Q: What does PBE give for Hf2SiGeO8 (Immm)?
A: The average distance between Ge and its 6 nearest neighbours is 1.960 angstrom.

Q: What does PBE give for Bi2 Ge1 O7 Sn1 (Imma)?
A: The average distance between Ge and its 6 nearest neighbours is 1.962 angstrom.

Task: estimate the PBEsol result for Ge2 Sb2 Se2 Te3 (Cm).
Answer: average distance between Ge and its 6 nearest neighbours 2.917 angstrom

Task: estimate the PBE result for ordered Ge0.75Si0.25O2 (P2/m).
Answer: average distance between Ge and its 6 nearest neighbours 1.907 angstrom

Task: estimate the PBE result for magnesium metagermanate (C2/m).
Answer: average distance between Ge and its 6 nearest neighbours 1.961 angstrom

Q: What does PBE give for ordered Sn0.25Ge0.5Si0.25O2 (P2)?
A: The average distance between Ge and its 6 nearest neighbours is 1.931 angstrom.

Task: estimate the PBEsol result for ordered Sn0.5Ge0.5PbSeS (Pm).
Answer: average distance between Ge and its 6 nearest neighbours 2.908 angstrom and average distance between Pb and its 6 nearest neighbours 2.958 angstrom

Q: What does r2SCAN give for ordered ZrGe0.5Si0.5O4 (P2/m)?
A: The average distance between Ge and its 6 nearest neighbours is 1.926 angstrom and the average distance between Zr and its 6 nearest neighbours is 2.080 angstrom.

Task: estimate the PBEsol result for Ge1 Ni2 Pd1 Pt1 Si3 (Pm).
Answer: average distance between Ge and its 6 nearest neighbours 2.502 angstrom and average distance between Si and its 6 nearest neighbours 2.420 angstrom

Q: What does PBE give for Cd2 Ge1 O8 Pb1 Zn2 (Pmm2)?
A: The average distance between Ge and its 6 nearest neighbours is 2.018 angstrom.